DFT results

B3LYP-D4/C-PCM run on second intermediate of the Si(NH2)2(OH)–NHSiH3 cluster (modelling silicon nitride) during aqueous cleavage of its Si–N bond by F⁻, 6 further explicit waters, etchant at 1 mol/L, associative path; at this point: adduct finished: Si-N distance (bond to the leaving group) = 2.092 Å, Si-F distance (new bond) = 1.702 Å, angle between the new bond and the bond to the leaving group = 180 degrees